Task: estimate the r²SCAN+rVV10 result for epsilon-lutetium sesquisulfide.
Answer: mass density 6.33 g/cm³ and energy of cohesion 6.00 eV/atom
When it is measured, the density is 6.26 g/cm³ (corundum).

Task: estimate the r²SCAN result for trigonal Al6Be8Mg3Ge2N16 [P-3m1, no. 164].
Answer: mass density 3.51 g/cm³, formation energy with respect to competing phases 224 meV atom⁻¹ and energy of cohesion 5.07 eV/atom